Calculated properties

[PBEsol on HSE06 geometries] bixbyite In2O3 (space group Ia-3), F on O's site next to Zn on In's site, charge +1, spin 1/2, on the In site with 6 O at a mean 2.19 Å, about C1 symmetry, nucleus: In with 6 O at 2.12 to 2.38 Å, 2.38 Å from the atom with the most spin (remark: the isotropic part lacks core polarization): ¹¹⁵In isotropic hyperfine constant = -87.7 MHz, anisotropic ¹¹⁵In hyperfine interaction constant b (A∥ = a + 2b) = 1.51 MHz
[r2SCAN] Cl substituting for Si at the coincidence interface of C54 TiSi2(001) with bcc Ta(110), substituting for Si 3.1 Å from the interface plane, one solute atom per 1.18 nm², matched at 6:15 surface cells, rotated by 10.7°, Ta strained by 1.6% and 0.2%, with a the shortest axis and c the longest (remark: not checked against measurements; an idealized interface, with no sites tried inside the Ta): impurity segregation energy with respect to a substitutional lattice site in bulk TiSi₂ (negative if bound) = -0.92 eV
[DLPNO-CCSD(T)/CBS//B3LYP-D4 plus ωB97M-V/SMD solvation] SiH(CH₃)₃ + HF reaction yielding SiF(CH₃)₃ + H₂ in water, solutes in molecular (undissociated) form, 1 M in pure water, implicit solvation only (remark: checked against only a few measurements; the continuum hydrates HF too weakly): free energy of reaction ΔG_r (T = 25 °C) = -119.8 kJ/mol
[HSE06 ΔSCF on r2SCAN+rVV10 geometries] GaN(10-10), with one F on each top Ga and one H on each top N, surface F atom (bonded to Si of the adsorbate; accepting an H bond from N; 0.7 Å above the adsorbate-free surface's top heavy atom) beside reacted SiMe3Cl (split into C3H9FSi (with F from the slab, with no bond to the surface) and Cl (on Ga)), adsorbate coverage of 1.01 per nm² (remark: its lab check passed, but had no case like this; other products may be lower): E_B(F 1s) (adsorbate-free surface E_vac = 0, calibrated to one experimental line) = 691.73 eV
[PBEsol] α-quartz SiO₂(0001) with 9.7 geminal SiOH/nm², band of the O-H stretch of hydrogen-bonded OH bonded to Si (3 modes per cell) at the reacting site after the step O-H* + HfCl4 → O-HfCl3* + HCl, slab model with a cell area of 1.4 nm² (remark: not checked against measurements; the product may have lower forms): absolute IR intensity A per cell (E-field perpendicular to the surface) = 17 km/mol
[r2SCAN] amorphous In-Ga-Zn oxide (In:Ga:Zn = 5:1:6), In atom (bonded to 5 O; 3.53 Å from the defect) at an O vacancy with one H 3.7 Å away (charge -1; as H on metal; the missing O was bonded to 2 In and 2 Zn; the metals nearest to the vacant site are Zn at 1.8 Å, In at 2.0 Å, Zn at 2.3 Å, In at 2.7 Å and In at 3.4 Å) (remark: such values missed their lab check, which had only other elements; a learned potential made the glass; it may ionize in a larger cell; metals trap two of the electrons, and in HSE06 such forms are almost never as stable as charge +1): indium-115 quadrupolar coupling C_Q = 220 MHz, electric field gradient asymmetry parameter = 0.14
[DD-PBE0 on HSE06 geometries] monoclinic hafnium(IV) oxide, Ca_Hf–V_O center, charge -1, spin 1/2, on the O site with 3 Hf at a mean 2.08 Å, about C1 symmetry, nucleus: Hf with 7 O at 2.04 to 2.25 Å, 3.38 Å from the atom with the most spin (remark: hardly checked against measurements for such a metal; the orbital term is left out, and may be large; the isotropic part lacks core polarization): isotropic hyperfine coupling constant of ¹⁷⁷Hf = 18.1 MHz, axial part (A∥ − A_iso)/2 of the ¹⁷⁷Hf hyperfine tensor = 0.47 MHz
[PBEsol on HSE06 geometries] β-gallium sesquioxide, Ge_Ga–Ti_Ga center, charge +1, spin 1/2, on the Ga site with 4 O at a mean 1.84 Å and the Ga site with 6 O at a mean 2.00 Å, about C1 symmetry, nucleus: Ga with 6 O at 1.93 to 2.07 Å, 3.05 Å from the atom with the most spin: e²qQ/h for ⁶⁹Ga = 7.29 MHz, Voronoi atomic spin population ρ = 0.015 electrons
[r2SCAN+rVV10] antipolar orthorhombic (Pbca) HfO2 with La on 6.25% of the cation sites and Nb on 6.25% of the cation sites, clamped to the polar phase's (001) plane at 0% biaxial strain, in its own lowest orientation, one quasi-random Hf28La2Nb2O64 cell (remark: not checked against measurements): short lattice constant of the pseudocubic cell = 5.032 Å, middle pseudocubic lattice parameter = 5.058 Å, longest pseudocubic lattice constant = 5.257 Å
[B3LYP-D4/C-PCM] the aqueous cleavage of the Si-O bond of Si(CH3)(OH)2-OSiH3 (a cluster model of a low-k organosilicate) by acid hydrolysis with H3O⁺, 6 further explicit waters, etchant at 1 mol/L, associative path (remark: this method missed its lab check; probably too high, as the hydronium must stay beside the bond): Gibbs free energy increase at 25 °C between the two points that define the ωB97M-V barrier = 83.3 kJ/mol
[LAK with a full core hole on r2SCAN geometries] a-In–Ga–Zn–O with cation ratio In:Ga:Zn = 1:4:1, O atom (neighbours Ga at 1.87 Å (which has 4 O), Ga at 1.89 Å (5 O), Ga at 2.14 Å (6 O)), quenched structure 6, no defects, broadening of 1 eV, energy axis shifted so the ZnO peak matches experiment (remark: not checked against measurements; a learned potential made the glass): O K-edge absorption intensity at the top of peak 1 of 3 (as a cross section) = 1.03 Mb, O K-edge XAS peak cross-section (peak 2 of 3) = 0.69 Mb, O K-edge NEXAFS cross section at the 3rd of 3 maxima = 0.40 Mb
[r2SCAN] titanium(III) nitride (TiN) (space group Fm-3m, #225), one C atom captured by the N monovacancy, C neighboring 6 Ti, incl. N vacancy formation, μ_C from CH₄ with H₂ as product, μ_N from pure N (remark: not checked against measurements): solution energy E_sol excluding zero-point energy = 2.90 eV, ZPE-corrected solution energy = 2.35 eV